- molybdenum carbide (Mo2C) (space group Pbcn, No. 60), Re_{i} migration, a < c < b: r2SCAN (remark: not checked against measurements) migration barrier (along [001]) 0.65 eV, migration barrier (in all three dimensions) 0.98 eV, solution energy at the highest saddle (against bulk Re) 6.75 eV, energy of the true interstitial above the lowest form, where it takes a host atom's site 0.14 eV, migration barrier as a true interstitial, never resting on a host atom's site 0.51 eV
- AlH(dmap) adsorbed on Al/Cu-terminated η2-CuAl(001) (axes b < c < a), dmap: 1-dimethylamino-2-propoxide: rev-vdW-DF2 C-O bond length within the adsorbate 1.43 Å, Al-N bond length within the adsorbate 2.10 Å, longest C-N bond length within the adsorbate 1.49 Å, Al-H bond length within the adsorbate 1.81 Å
- Re (space group P6_3/mmc, No. 194), under uniaxial tension along [0001], all other stress components relaxed: r2SCAN (remark: in r2SCAN the structure is unstable, or nearly so, even before it's strained) strain energy (at 1% tensile strain) 2.7 meV/atom, strain energy (at 2.5% tensile strain) 16.5 meV/atom, strain energy (at 5% tensile strain) 64.0 meV/atom, strain energy (at 7.5% tensile strain) 136.6 meV/atom, strain energy (at 10% tensile strain) 229.2 meV/atom, strain energy (at 12.5% tensile strain) 334.2 meV/atom
- unsupported 6-cation-layer (111) slab cleaved from ferroelectric o-Hf0.5Zr0.5O2 (Pca21), polar axis c, Hf and Zr in alternate planes, with 1 × (OH⁻ added on the positive face and H⁺ added on the negative face), doped with 1 Ti for Hf per 45 Å² cell, dopants in the middle layers: PBEsol on r2SCAN+rVV10 geometries (remark: not checked against measurements; sensitive to the arrangement of H; its sign can depend on which middle layer the dopants took) change on doping in the vacuum-level step (polarization's positive face minus polarization's negative face) -0.06 eV
- polar orthorhombic (Pca21) ZrO2 with Gd on 12.5% of the cation sites and compensating vacancies on 3.12% of the O sites, clamped to the polar phase's (001) plane at 0% biaxial strain, in its own lowest orientation, one quasi-random Zr28Gd4O62 cell: r2SCAN+rVV10 mean Bader charge of Gd 2.21 e, mean Bader charge of Zr 2.68 e, mean Bader charge of O -1.35 e
- one Se atom on free-standing graphene with one N_4V_2 centre (a divacancy whose 4 rim atoms are N): rev-vdW-DF2 on r2SCAN+rVV10 geometries (remark: r2SCAN+rVV10 missed the one such barrier measured; the top is no saddle, but the path's highest minimum; partly strain, at r2SCAN+rVV10's lattice constant) energy relative to the free atom (at the transition state for passing through) -1.60 eV
- B1 MgO, Ni_{Mg} defect, overall spin moment 2 μB when the defect charge is 0, 1 μB when it is -1: HISS (remark: such values missed their lab check) relaxation energy (charge 0, from the geometry of charge -1) 1.47 eV, Huang Rhys factor (charge 0, from the geometry of charge -1) 20, effective phonon energy (charge 0, along the 0/-1 configuration coordinate) 68 meV, relaxation energy (charge -1, from the geometry of charge 0) 1.50 eV, Huang Rhys factor (charge -1, from the geometry of charge 0) 21, effective phonon energy (charge -1, along the 0/-1 configuration coordinate) 68 meV
- a-InGaO (In:Ga = 1:1), In atom (bonded to 5 O; 3.71 Å from the defect) at an O vacancy (charge +2; the missing O was bonded to 3 Ga; nearest metals Ga at 2.0 Å, Ga at 2.2 Å, Ga at 2.3 Å, Ga at 3.2 Å and In at 3.5 Å): HSE06 on r2SCAN geometries (remark: such values missed their lab check, which had only other elements; a learned potential made the glass) quadrupole coupling C_Q of ¹¹⁵In 204 MHz
- monoclinic HfO2 (space group P21/c), Al on Hf's site next to Y on Hf's site, charge -2, atom: Al with 6 O at 1.86 to 2.12 Å, part of the defect: r2SCAN Bader charge of Al (ground state) 2.52 e
- the reaction CH3CCH2* → CH2CCH2* + H* on Mo/Si-terminated tetragonal MoSi2(110): rev-vdW-DF2 (remark: not checked against measurements) reaction energy (each species adsorbed separately) 0.03 eV
- amorphous In-Ga-Zn oxide (In:Ga:Zn = 2:1:1), O atom (neighbours Zn at 1.99 Å (which has 4 O), Zn at 2.04 Å (4 O), In at 2.11 Å (4 O), In at 2.23 Å (6 O)), defect-free, quenched sample 8, 1 eV broadening, energy scale calibrated to ZnO's measured peak: LAK with a full core hole on r2SCAN geometries (remark: such values missed their lab check; a learned potential made the glass) onset of the O K-edge absorption (where the cross-section reaches 0.25 Mb) 532.21 eV, centroid of the O K-edge absorption (over 528 to 548 eV) 538.03 eV, peak energy of the O K-edge absorption (the only peak) 535.2 eV
- a bilayer of GaSe-type GaInS2 (S-Ga-In-S from the bottom) on GaSe-type GaInS2 (S-In-Ga-S from the bottom) in AbbA BccB stacking, sites lettered from the bottom, anions in capitals: rev-vdW-DF2 with spin-orbit coupling (remark: not checked against measurements) valence band maximum relative to the vacuum above (at 0.17 of the way from Γ to K) -6.438 eV, share of the valence band maximum on layer 1 from the bottom 50 %, share of the valence band maximum on layer 2 from the bottom 50 %, conduction band minimum relative to the vacuum above (at Γ) -5.010 eV, share of the conduction band minimum on layer 1 from the bottom 48 %, share of the conduction band minimum on layer 2 from the bottom 52 %
- Hf interfacial diffusion along the coincidence boundary between Cu(111) and 3C-SiC(111) terminated by Si, 13:9 heterointerface supercell, azimuthal angle 13.9°, misfit strain of -1.4% and -1.4% accommodated in SiC: PBEsol (remark: the same calculation in r2SCAN missed its lab check; an idealized interface) energy of the substitutional Hf above the most stable state of Hf there 0.00 eV, energy of the pair of substitutional Hf and a vacancy on Cu sites above the most stable state of Hf there 0.81 eV
- InGaZnO4 in the amorphous state, Zn atom (bonded to 5 O; 3.96 Å from the defect) at an O vacancy holding one H (charge -1; as H on metal; the missing O was bonded to 1 In and 2 Ga; nearest metals Ga at 1.7 Å, Ga at 1.8 Å, In at 2.4 Å, Zn at 2.8 Å and Zn at 3.2 Å): HSE06 on r2SCAN geometries (remark: such values missed their lab check; a learned potential made the glass; metals trap two of the electrons, and in HSE06 such forms are almost never as stable as charge +1) quadrupole coupling C_Q of ⁶⁷Zn -20.3 MHz
- O-site vacancy in 2:1 Sn:Zn amorphous oxide (cation atomic ratio): HSE06 (relaxed in HSE06) (remark: a learned potential made the glass; probably too shallow; leaves out levels buried in the valence band; some of its traps are shallow in r2SCAN, and may ionise in a larger cell) standard deviation over sites of the filled Kohn-Sham defect level (charge 0) 0.37 eV
- TaN (space group P-6m2), free-standing 1.3 nm thick (0001) film, 9 atomic layers, both faces Ta-terminated, with 6.7 Cl atoms/nm² adsorbed in an ordered layer on the top face: r2SCAN (remark: not checked against measurements; the adsorbed atoms are so close that they probably repel and overlap; for the clean film: magnetic here, unlike the bulk, perhaps spuriously; for the clean film: not relaxed again in its lowest spin state) adsorption energy per Cl atom (against ½ Cl2, negative if bound, without zero-point energy) -3.48 eV
- amorphous In-Ga-Zn-O (In:Ga:Zn = 4:1:1), O atom (bonded to 4 In; 2.35 Å from the defect) at an O vacancy (charge +2; the missing O was bonded to 4 In; nearest metals In at 2.0 Å, In at 2.3 Å, In at 2.5 Å, In at 2.6 Å and In at 3.1 Å): r2SCAN (remark: such values missed their lab check; a learned potential made the glass; includes a lasting rearrangement of the glass) quadrupole coupling C_Q of ¹⁷O 1.83 MHz, field-gradient asymmetry η 0.29
- Si(110), with one H on each top Si atom, ordered monolayer of the alkyne C20H38 (Si-H* + R-C≡CH → Si-CH=CHR*, R = octadecyl), 3.19 molecules per nm², 2 per cell: rev-vdW-DF2 (remark: this kind of calculation missed its lab check) monolayer thickness (from the uncoated surface's top atom to the molecules', not counting H) 15.5 Å
- AlH(CH3) adsorbed on Al-terminated Al3Ta(110) precovered with 17.2 Al per nm², 1.4 nm² cell: optB88-vdW//rev-vdW-DF2 (remark: the same calculation in rev-vdW-DF2 missed its lab check on clean surfaces) formation energy (against Al(s) and CH4(g)) 0.17 eV, change in adsorption energy from the clean surface (positive if weaker) 0.22 eV
- titanium boride (TiB2) (space group P6/mmm, No. 191), Ta_{Ti} defect, Δμi ≤ 0 and vacancy E_f ≥ 0 as the only bounds on the rich limits, no limits from other compounds: PBEsol on r2SCAN geometries (remark: not checked against measurements; may not be converged with the cell's size) solution energy (Ti-rich, Ta from bulk Ta) 0.75 eV, solution energy (B-rich, Ta from bulk Ta) -2.64 eV
- clean TiO2(110) (rutile), reaction Ti* + 2 B(CH3)3(g) → [2 B in Ti's place, with 2 CH3 adsorbed]* + Ti(CH3)4(g) at a top Ti atom (originally bonded to 5 O), simulation cell with a 1.15 nm² cross-section parallel to the surface: HSE06-D3(BJ)//r2SCAN+rVV10 (remark: not checked against measurements; a state may be metastable; sensitive to the slab's thickness) reaction energy of the conversion 2.67 eV
- Al2O3/Al0.25Ga0.75N(0001) interface, N atom (bonded to 1 H at 1.01 Å, 1 Al at 1.90 Å and 2 Ga at 1.97 Å; bonded to the added H; 6.4 Å into the Al0.25Ga0.75N from the interface at the N face (000-1) of Al0.25Ga0.75N) at interstitial H (charge +1; 5.4 Å into the Al0.25Ga0.75N from the interface at the N face (000-1) of Al0.25Ga0.75N) in a stack: PBEsol ΔSCF on HSE06 geometries (remark: atoms' shifts narrowly missed their lab check; one small model of the interface; the glass has partly ordered) core-level N 1s binding-energy shift (relative to the same atom without the defect) 1.20 eV, initial-state part of the N 1s shift (relative to the same atom without the defect) 0.83 eV, final-state (screening) part of the N 1s shift (relative to the same atom without the defect) 0.37 eV
- orthorhombic Pmc2₁ MgZnO2 with Hf at 1.3×10²¹ cm⁻³ on 6.25% of Zn sites, long-range-ordered alloy, regularly spaced neutral dopants, constrained to the pristine r2SCAN cell, no SO coupling: r2SCAN (remark: not checked against measurements; the conduction band edge is ill-defined) shift on doping of the lowest level into which the conduction band edge splits -0.414 eV, spectral weight of the lowest level into which the conduction band edge splits 69 %, shift on doping of the second-lowest level into which the conduction band edge splits 1.008 eV, spectral weight of the second-lowest level into which the conduction band edge splits 26 %
- reaction MoCp(CO)2* → Mo(CO)2* + (Cp)* on Mo(110) precovered with 11.4 O per nm², 1.75 nm² of surface per periodic cell: harmonic transition-state theory on rev-vdW-DF2 (remark: this method missed its lab check on clean surfaces' barriers; the layer rearranges into a higher form than its reference, and a lower one may exist; the layer has a lower arrangement that the search missed; the barrier may be far too high, as the path may not begin at the reactant's lowest pose; the surface itself rearranges; the saddle is mainly another motion than the bond's breaking) log10 of the backward rate constant in s⁻¹ (300 °C, per site at unit coverages) 1.2